TiPt$_{2}$PdSi$_{4}$ (Pm) was studied in PET-OMat-S (machine-learned potential), where its lowest optical phonon frequency at Γ (imaginary shown as negative) equals 74.54 cm⁻¹.